LDA run on wurtzite gallium monophosphide [P6_3mc], +3.6% (10-10) biaxial strain, out-of-plane dimension fixed finished: energy relative to the unstrained cell = 33.42 meV/atom, mean in-plane stress, positive in tension = 6.832 GPa
HSE06 run on cobalt monoboride [Pnma], under +1.5% shear between [001] and [010] finished: energy relative to the unstrained cell = 1.264 meV/atom, shear stress = 3.632 GPa
CHGNet 0.3.0 (machine-learned potential) run on HgIn4Sb4S [R3m], +2% [1-100] uniaxial strain, lateral dimensions fixed finished: energy relative to the unstrained cell = 1.593 meV/atom, uniaxial stress, positive in tension = 0.748 GPa
PBEsol run on HfGeO4 [I41/a], -1.2% biaxial strain in the (001) plane finished: energy relative to the unstrained cell = 4.578 meV/atom, mean in-plane stress, positive in tension = -6.015 GPa